Formula; Space group; Case; Method; Remark; Result
tetragonal Y2BiO2; I4/mmm; In_{Y}, on 1 of 10 sublattice sites; r2SCAN+D3(BJ)-ATM; -; energy of substitution 5.2 eV
orthorhombic Ag2SiS3; Cmc2_1; Fe_{Si}, on 1 of 6 sublattice sites; PET-OMat-S (machine-learned potential); -; energy of substitution 1.5 eV
Hf2CoGe2; P4/mbm; -; DFT (PBEsol); -; enthalpy of formation -0.6 eV atom⁻¹
orthorhombic RuCo4Ni3; Pmm2; -; r2SCAN meta-GGA; -; magnetic moment per atom 1.3 μB per atom
orthorhombic Ti2NbIn; Cmcm; (001)-oriented surface, 9.4 Å thick; DFT (PBEsol); -; work function 4.4 eV
Ti2Ta2Co; I4/mmm; neutral Ta vacancy, 25-atom cell, from the pure elements; PET-OMat-S (machine-learned potential); doubtful: it relaxed to a cell whose proportions differ from the given one's by over 8%; E_form 1.9 eV
trigonal TlCdAsBr6; P312; (11-20)-oriented surface, 10.4 Å thick; DFT-LDA; -; IP 6.8 eV
TeOSe; P21/m; neutral Te vacancy, 24-atom cell, from the pure elements; SevenNet-l3i5 (machine-learned potential); doubtful: it includes the strain energy of another functional's geometry; E_form 1.0 eV